the nickel gallium chromium oxide NiGaCrO4 in P4_122 was studied in r2SCAN, where its bulk modulus equals 216 GPa.